Calculated properties

| formula | symmetry | case | method | remark | result |
|---|---|---|---|---|---|
| orthorhombic HfTiW₁₄ | Cmmm, No. 65 | neutral W vacancy defect (site 4 of 6), 32-atom host supercell | DFT (PBEsol) | - | density of states within about 0.4 eV of the Fermi level 0.578 states/eV per atom |
| trigonal Ti₂Mo₅CrN₈ | P3m1, No. 156 | B substitutional on N (site 4 of 8), 12.5% B-doped | revTPSS | - | density of states within about 0.4 eV of the Fermi level 0.435 states/eV per atom; net spin moment of the cell 0.003 μB; largest spin moment on one atom 0.002 μB |
| orthorhombic Ti₃Nb₂Ru₆Al | Pmm2, No. 25 | neutral Al on the Nb site (site 2 of 2), supercell size: 24 atoms, reference: pure elements | hybrid DFT (HSE06) | doubtful: it includes the strain energy of another functional's geometry | formation energy -1.74 eV |
| Pd2Zn5 | - | (100) film, about 13 Å thick, with Mg for the outermost Zn | hybrid DFT (HSE06) | - | density of states within about 0.2 eV of the Fermi level 0.294 states/eV per atom |